First-principles data

- monoclinic Sc₅InN₆ (space group P2/m, monoclinic): HSEsol computed widest gap near the Fermi level 1.513 eV, computed gap between filled and empty levels 1.513 eV
- monoclinic Sc₂AlIn₃N₆ (space group Cm, monoclinic): r2SCAN meta-GGA transverse speed of sound in a polycrystal 3.286 km/s, elastic Debye temperature 452.8 K
- trigonal In₂GaAs₂Sb (space group P3m1, trigonal), mercury dopant on a gallium site (Hg_Ga), 1 in every 4 substituted: DFT (PBEsol) substitution energy 0.67 eV
- cubic Ta₃Ni₂Si (space group Fd3̄m, cubic), neutral tantalum-on-nickel antisite defect (Ta_Ni), 24 atoms per supercell: r2SCAN meta-GGA density of states within about 0.4 eV of the Fermi level 0.798 states/eV per atom
- trigonal Sn₅SiGe₆ (space group P31m, trigonal), neutral tin vacancy defect (Vac_Sn) (site 2 of 2), 36 atoms per supercell: r2SCAN meta-GGA mean outward shift of the defect site's first shell of neighbours -0.753 Å, largest shift of a host atom 2.473 Å
- rhombohedral ordered CdS₀.₂Se₀.₈ (space group R3m, rhombohedral): DFT (PBE) hole mass (harmonic mean over directions) 0.168 m_e, shear modulus (Hill average) 15.24 GPa, Young's modulus (Hill average) 41.23 GPa, elastic constant C11 71.66 GPa, elastic constant C12 36.08 GPa
- L11 NiCu: DFT (PBE) magnetic moment 0.08 μB/atom
- trigonal ZrTaAlC (space group P3̄m1, trigonal), neutral zirconium vacancy defect (Vac_Zr), 32 atoms per supercell: DFT (PBE) mean outward shift of the defect site's first shell of neighbours 0.096 Å, largest shift of a host atom 0.098 Å
- Sb4Se3S3 (space group P2/m), sheet, 2 layers: HSE06 hybrid DFT ionization potential 5.57 eV
- orthorhombic HfSnO₄ (space group Cmmm, orthorhombic): r2SCAN meta-GGA volume 12.3 Å³/atom
- rhombohedral Si₂CGe (space group R3m, rhombohedral), neutral carbon-on-germanium antisite defect (C_Ge), 28-site supercell, all Δμ = 0 relative to the elemental phases: DFT-LDA (remark: doubtful: it includes the strain energy of another functional's geometry) formation energy 4.77 eV
- Ti2HfCN2 (space group I4/mmm): MACE-MPA-0 (machine-learned potential) formation energy -1.49 eV/atom
- orthorhombic CdIn (space group Cmmm, orthorhombic): PET-MAD-S 1.6 (machine-learned potential) volume 23.8 Å³/atom
- (112̄0)-oriented rhombohedral RbLuSe₂ surface (space group R3̄m, rhombohedral), 4.2 Å thick film: DFT (PBE) surface energy 0.31 J/m2
- 2H-AlP: DFT (PBEsol) lattice constant a 3.865 Å, lattice constant c 6.345 Å, density 2.344 g/cm³, mean distance to the nearest neighbour 2.369 Å, shortest distance between two atoms 2.369 Å [experiment: AlP (zincblende, F-43m): density 2.401 g/cm³]
- orthorhombic PdNiInSb (space group Pmn2₁, orthorhombic): r2SCAN meta-GGA lattice constant a 3.673 Å, lattice constant b 6.292 Å, lattice constant c 6.309 Å, density 9.150 g/cm³, mean distance to the nearest neighbour 2.593 Å, shortest distance between two atoms 2.522 Å